Br6 Cu2 Hg1 K2 (space group C2/m, monoclinic) / hybrid DFT (HSE06) / computed minimum direct band gap: 1.26 eV / bandgap calculated with spin–orbit coupling (SOC): 1.25 eV / computed Eg^dir (with SOC): 1.25 eV
C4H4Al2Br6N2 (space group P2_1/c, monoclinic) / hybrid DFT (HSE06) / computed minimum direct band gap: 3.08 eV / bandgap calculated with spin–orbit coupling (SOC): 2.95 eV
Nb2 O7 Pr1 Rb1 (space group Imma, orthorhombic) / hybrid DFT (HSE06) (remark: 4f levels left out) / computed minimum direct band gap: 3.44 eV
H6 Li2 O6 Pd1 (space group P-3, trigonal) / hybrid DFT (HSE06) / computed minimum direct band gap: 3.92 eV / bandgap calculated with spin–orbit coupling (SOC): 3.87 eV